DFT results

DLPNO-CCSD(T)/CBS//B3LYP-D4 plus ωB97M-V/SMD solvation predicts that the aqueous-phase reaction between H2O2 and Si(SiH3)3(OSiH3) forming H2O and Si(SiH3)2(OSiH3)2 (undissociated species, c = 1 mol/L, pure H2O as implicit solvent only) (remark: checked against only a few measurements) has a reaction Gibbs energy ΔrG at 25 °C of -525.7 kJ mol⁻¹. HSE06 predicts that interstitial H near the interface of amorphous Al2O3 on amorphous InGaZnO4 (5.2 Å into the amorphous Al2O3 from interface 2, bonded to 1 O at charge +1, bonded to 3 Al at charge -1) (remark: one site in one model; one charge is only metastable; its depth differs with its charge; this method missed its lab check) has a thermodynamic charge-state transition energy (+1/-1) measured from the valence band top of amorphous InGaZnO4 of 3.88 eV, an EC − Et (+1/-1, a-InGaZnO4) of -1.26 eV, a thermodynamic charge-state transition energy (+1/-1) measured from the valence band top of amorphous Al2O3 of 3.57 eV and an EC − Et (+1/-1, a-Al2O3) of 1.87 eV. r²SCAN+rVV10 predicts that MoO2Cl2 adsorbed on a full inhibitor layer of acetic acid (bound by AcOH + OH* → C2H3O2* + H2O; 3.4 per nm²) on amorphous WO3 with 4.1 OH per nm² (a model of tungsten's native oxide) (1.46 nm² cell) (remark: not checked against measurements; one patch of a glass that a learned potential made) has an energy change on adsorption of the intact molecule (negative if bound) of -0.93 eV. LAK on r²SCAN geometries predicts that c-Si (Fd-3m) at a substitutional Te doping level of 9.2×10²⁰ cm⁻³ (atomic fraction 1.85%) (neutral dopants arranged periodically, fixed undoped r2SCAN cell, without spin-orbit interaction) (remark: not checked against measurements) has an electron Fermi energy (EF − Ec) from the unperturbed host band structure at the same carrier concentration of 0.375 eV and a density of states at the Fermi energy for a rigid-band model of the pristine host with equal electron density of 8.6e+21 per eV per cm³. RPBE gives migration of the O interstitial in fcc Ni (path: the lowest for long-range travel) (remark: a rival form or path lies close; this method missed its lab check) a migration energy Em at ΔV/V0 = -1.5% (hydrostatic) of 0.558 eV, a migration energy Em at ΔV/V0 = +1.5% (hydrostatic) of 0.565 eV, a migration energy at -2% biaxial strain in the (111) plane for the most favorable orientation of 0.472 eV, a migration energy at +2% biaxial strain in the (111) plane for the most favorable orientation of 0.409 eV, a minimum hopping barrier among orientations at ε = -1% under uniaxial stress σ ∥ [100] of 0.555 eV and a minimum hopping barrier among orientations at ε = +1% under uniaxial stress σ ∥ [100] of 0.557 eV. ωB97M-V/SMD//B3LYP-D4 predicts that aqueous-phase scission of the tin–oxygen bond in Sn(OH)3-OSn(OH)3 (a molecular model for SnO2) by HF (no further explicit waters, etchant at 1 mol/L, a path on which the metal first binds the new group) (remark: this method missed its lab check; includes the metal's uptake of water; the metal may hold too few waters; forms with a further bridge, which can be much lower, were left out) has a free energy of the pre-reaction complex with respect to the isolated reactants at 25 °C of -0.8 kJ mol⁻¹, a ΔG(INT1) at 25 °C relative to separated reactants (scissile bond intact, incoming non-water ligand coordinated to the metal) of -52.9 kJ mol⁻¹, a Gibbs free energy change from the isolated reactants to the second transition state (hydrogen transfer) at 25 °C of 13.5 kJ mol⁻¹, a G_rel of intermediate 2 after coordination of a new non-water ligand to the metal and before bond cleavage (25 °C, reference: separated reactants) of -48.6 kJ mol⁻¹, a free energy at 25 °C of the third activated complex (cleavage of the Sn-O bond) with the separated reactants taken as zero of -2.4 kJ mol⁻¹ and a free energy of the product complex with respect to the isolated reactants at 25 °C of -8.3 kJ mol⁻¹. HISS gives N on O's site in amorphous Ga-Zn oxide (Ga:Zn = 1:1) (at an O site originally bonded to Ga at 1.80 Å, Zn at 1.85 Å, Zn at 1.96 Å, Fermi level at the conduction band minimum, against ½N2 and ½O2) (remark: a learned potential made the glass; not checked against measurements, and a related check on crystals missed; a single hole may be bound too weakly; one site in one model) an E_f (q = 0) of 4.72 eV. HSE06 predicts that V_O + S near the interface of a-Al2O3 on a-InGaZn4O7 (0.2 Å into the a-Al2O3 from interface 1) (remark: one site in one model; a metastable level; the glass itself may hold the carrier; this method missed its lab check) has a thermodynamic charge-state transition energy (+2/+1) measured from the valence band top of amorphous InGaZn4O7 of 2.09 eV and a thermodynamic charge-state transition energy (+1/0) measured from the valence band top of amorphous InGaZn4O7 of 0.74 eV. PBEsol predicts that wurtzite GaN co-doped with Mg (16.7% of cation sites) and Zr (16.7% of cation sites) ((0001) film, -2% epitaxial strain, one Ga32Mg8Zr8N48 SQS supercell) (remark: not checked against measurements) has a kt^2 of 4.3 %. LC-ωPBE-D3(BJ)/SMD//B3LYP-D4 gives the aqueous cleavage of the Y-O bond of Y(OH)2(H2O)-OSi(OH)3 (a cluster model of a silicate of Y) by OH⁻ (3 further explicit waters, etchant at 1 mol/L, hydrolysis) (remark: this method missed its lab check; the metal has fewer neighbors than in many solids, so may react far more easily than its film; the metal may hold too few waters; ωB97M-V's barriers on metals are below measured ones; forms with a further bridge, which can be much lower, were left out) a free energy of activation ΔG_act (25 °C, max. rise from reactants or any prior minimum) of 32.9 kJ mol⁻¹ and a log10 k (Eyring, per bond, k in s⁻¹, 25 °C, 1 M etchant) of 7.0. rev-vdW-DF2 gives cyclo[CH(SiCl2)CHCHCHCH]* → cyclo[CH(SiCl)CHCHCHCH]* + Cl* on Si-terminated RhSi(011) (MnP type, b < a < c) a Cl–Si distance in the transition state, breaking bond of 2.98 Å, an imaginary frequency of the transition state (magnitude, rigid slab) of 42 cm^-1, a net atomic Bader charges summed over the adsorbate in the transition state of -1.33 e and a ZPE correction to the forward barrier of -0.03 eV. LAK on r²SCAN geometries gives a Zn atom (neighbours O at 1.87, 1.94, 2.00 and 2.10 Å; nearest metal Zn at 2.83 Å; 3.14 Å from the defect) at interstitial H (charge 0; as H on metal; nearest metals Zn at 1.7 Å, Zn at 2.0 Å, Zn at 2.0 Å, Zn at 2.7 Å and Zn at 3.1 Å) in amorphous indium-zinc oxide (1:3 In:Zn) (remark: a learned potential made the glass; the structure isn't a minimum in HSE06; the isotropic part lacks core polarization; this form is never the stable one in HSE06) an A_iso(⁶⁷Zn) of -7.2 MHz, a smallest-magnitude ⁶⁷Zn A-tensor principal component of -6.3 MHz, an intermediate-magnitude principal value of the ⁶⁷Zn hyperfine tensor of -7.2 MHz and a ⁶⁷Zn hyperfine principal value (largest in magnitude) of -8.0 MHz. r²SCAN gives an In atom (bonded to 5 O and 1 H; to 6 O without the defect; 2.29 Å from the defect) at an O vacancy holding two H (charge +2; as one H on metal and a hydroxyl; the missing O was bonded to 2 In and 1 Ga; nearest metals Ga at 1.8 Å, In at 2.3 Å, In at 2.4 Å, Ga at 3.2 Å and In at 3.4 Å) in InGaZnO4 in a low-density amorphous state at 5.24 g/cm³ (remark: such values missed their lab check, which had only other elements; a learned potential made the glass) a nuclear quadrupole interaction constant C_Q(¹¹⁵In) of -149 MHz and an electric field gradient asymmetry parameter of 0.38. rev-vdW-DF2 predicts that the reaction Ir(EtCp)* + H* → Ir* + EtCpH* on Al/Ir-terminated IrAl(110) (EtCpH: 1-ethylcyclopentadiene) (remark: this method missed its lab check; a much lower path may exist; DFT didn't follow the whole path) has a ΔE‡ from the separately adsorbed reactants of 2.12 eV. HSE06-D3(BJ)//r²SCAN+rVV10 predicts that the reaction Sb2(g) → Sb2* (adsorption of a growth species) on adsorbate-free Ge(001)-(2×1) (2.56 nm² simulation cell) (remark: not checked against measurements) has an adsorption energy E_ads (negative if bound) of -3.86 eV. r²SCAN+rVV10 gives an unsupported (0001) nanosheet of 6 cation layers taken from the wurtzite polymorph of AlN (P6_3mc) (2×2 supercell, 4 NH2⁻ adsorbed on the positive surface and as many H⁺ on the negative surface per 33 Å² cell) (remark: not checked against measurements; unsure, as the film's gap is nearly or fully closed in r2SCAN+rVV10; rough) a triplet energy relative to the singlet of 1.0 eV.